| Compound | System | Theory | Remark | Result |
|---|---|---|---|---|
| BH2OC(CH3)(CHC(CH3)(O))* → BHOC(CH3)(CHC(CH3)(O))* + H* on Mo(111) | - | r2SCAN+rVV10//rev-vdW-DF2 | the same calculation in rev-vdW-DF2 missed its lab check; the top lies below the separated reactants or products | activation barrier from the adsorbed reactant -0.01 eV; energy of the transition state relative to the gas-phase reactant -3.49 eV |
| the reaction Mo(NH3)Cl3* → Mo(NH2)Cl3* + H* on Mo/N-terminated β-Mo2N(001) | - | optB88-vdW//rev-vdW-DF2 | the same calculation in rev-vdW-DF2 missed its lab check | activation barrier from the adsorbed reactant 0.94 eV |
| dissociation of adsorbed CH2OH into CHOH* and H* on Si-terminated TaSi2(10-12) | - | r2SCAN+rVV10//rev-vdW-DF2 | the same calculation in rev-vdW-DF2 missed its lab check | activation barrier from the adsorbed reactant 1.28 eV |
| elementary step Si2Cl6* → SiCl2SiCl3* + Cl* on the Si termination of CoSi2(111) at 2.7 nm⁻² Co precoverage | surface cell area 1.12 nm² | rev-vdW-DF2 | this method missed its lab check on clean surfaces' barriers; DFT didn't follow the whole path; the saddle is mainly another motion than the bond's breaking | activation barrier from the adsorbed reactant 0.04 eV; energy of the transition state relative to the gas-phase reactant -1.05 eV |
| surface reaction Al(Me-amd)I(ads) → AlI(ads) + Me-amd(ads) on NiAl(110) with mixed Al/Ni termination | Me-amd: N,N'-dimethylacetamidinate | rev-vdW-DF2 | this method missed its lab check; only an estimate, as no saddle converged; the top lies below the separated reactants or products | activation barrier from the adsorbed reactant 0.52 eV |
| surface reaction CH2NCH2_ads → CH2NCH_ads + H_ads on CoAl(110), Al/Co termination | - | r2SCAN+rVV10//rev-vdW-DF2 | the same calculation in rev-vdW-DF2 missed its lab check; the slab's lower magnetic state isn't used | activation barrier from the adsorbed reactant 0.43 eV |
| decomposition Al(CH3)2ClF* → Al(CH3)2Cl* + F* over Al-terminated γ-TiAl(110) | - | rev-vdW-DF2 | this method missed its lab check | activation barrier from the adsorbed reactant 1.15 eV |
| dissociation of adsorbed Ta(CH3O)2(NH3) to adsorbed Ta(CH3O)(NH3) and CH3O on N-terminated ε-TaN(10-11) | - | optB88-vdW//rev-vdW-DF2 | the same calculation in rev-vdW-DF2 missed its lab check | activation barrier from the adsorbed reactant 0.77 eV |
| reaction Ni(cyclo[CCHCHCHCH])(Cp)* → Ni(Cp)* + cyclo[CCHCHCHCH]* on Ni/Si-terminated NiSi(111) | - | rev-vdW-DF2 | this method missed its lab check; the saddle has no imaginary mode on a rigid slab | activation barrier from the adsorbed reactant 0.06 eV |
| *SiCl2I2 → *SiClI2 + *Cl on t-WSi2(112) (tetragonal phase, Si-terminated) | - | r2SCAN+rVV10//rev-vdW-DF2 | the same calculation in rev-vdW-DF2 missed its lab check; an adsorbate has partly split; further bonds break past the saddle | activation barrier from the adsorbed reactant 0.98 eV |
| elementary step cyclo[CH(O)CHCHCHCHCH]* → cyclo[CCH(O)CHCHCHCH]* + H* on the Ru(10-11) surface | - | RPBE//rev-vdW-DF2 | - | activation barrier from the adsorbed reactant 0.71 eV |
| scission of CH3CH2C* into CH3CHC* and H* on the (100) face of the δ phase of Ni2Si terminated by Ni (axes b < a < c) | - | rev-vdW-DF2 | this method missed its lab check | activation barrier from the adsorbed reactant 0.38 eV |
| the reaction CHCCHC* → CCHCC* + H* on Co(0001) | - | rev-vdW-DF2 | this method missed its lab check | activation barrier from the adsorbed reactant 1.17 eV |
| dissociation of adsorbed TaH(CH3)3Cl into Ta(CH3)3Cl* and H* on Al-terminated Al3Ta(110) | - | r2SCAN+rVV10//rev-vdW-DF2 | the same calculation in rev-vdW-DF2 missed its lab check | activation barrier from the adsorbed reactant 0.59 eV |
| Si(CH3)(CHCH2)(ads) → SiCH3(ads) + CH2CH(ads) on Cu(111) | - | optB88-vdW//rev-vdW-DF2 | the same calculation in rev-vdW-DF2 missed its lab check; the saddle has no imaginary mode on a rigid slab; the top lies below the separated reactants or products | activation barrier from the adsorbed reactant 0.69 eV |
| splitting of molecularly adsorbed B2 into 2 B adatoms on Co/Si-terminated CoSi(100) | - | RPBE//rev-vdW-DF2 | the surface itself rearranges; the saddle has no imaginary mode on a rigid slab; a lower path, on which other bonds change too, may exist; the barrier may be far too high, as the path may not begin at the reactant's lowest pose | activation barrier from the adsorbed reactant 1.98 eV |
| the reaction Ti(CH3CH(CH3)O)(NH3)* → Ti(NH3)* + CH3CH(CH3)O* on N/Ti-terminated TiN(100) | - | RPBE//rev-vdW-DF2 | the top lies below the separated reactants or products | activation barrier from the adsorbed reactant 1.02 eV |
| *Ir(CH2CHCH2)3 → *Ir(CH2CHCH2)2(CH2CCH2) + *H over Ir(111) | - | optB88-vdW//rev-vdW-DF2 | the same calculation in rev-vdW-DF2 missed its lab check | activation barrier from the adsorbed reactant 0.37 eV; energy of the transition state relative to the gas-phase reactant -1.03 eV |
| surface reaction RhH(PF3)3_ads → Rh(PF3)3_ads + H_ads on RhAl(110), Al/Rh termination | - | r2SCAN+rVV10//rev-vdW-DF2 | the same calculation in rev-vdW-DF2 missed its lab check | activation barrier from the adsorbed reactant 0.10 eV |
| decomposition of adsorbed CH3NCH to adsorbed CH3N and adsorbed CH on Al-terminated θ-CuAl2(001) | - | rev-vdW-DF2 | this method missed its lab check | activation barrier from the adsorbed reactant 1.10 eV |
| the reaction Al(Me-amd)* → Al* + Me-amd* on Rh(111) | Me-amd: N,N'-dimethylacetamidinate | optB88-vdW//rev-vdW-DF2 | the same calculation in rev-vdW-DF2 missed its lab check | activation barrier from the adsorbed reactant 0.79 eV |
| surface reaction OH_ads → H_ads + O_ads on the Si termination of PtSi(011) (cell parameters b < a < c) | - | RPBE//rev-vdW-DF2 | - | activation barrier from the adsorbed reactant 1.61 eV |
| reaction Ru(C6H6)(chd)* → Ru(chd)* + C6H6* on Al-terminated RuAl(100) | chd: 1,3-cyclohexadiene | optB88-vdW//rev-vdW-DF2 | the same calculation in rev-vdW-DF2 missed its lab check; only an estimate, as no saddle converged | activation barrier from the adsorbed reactant 1.50 eV; energy of the transition state relative to the gas-phase reactant 0.75 eV |
| breakdown of CHOH already adsorbed on Al/Ir-terminated IrAl(110) into CH* and OH* | - | rev-vdW-DF2 | this method missed its lab check | activation barrier from the adsorbed reactant 0.45 eV |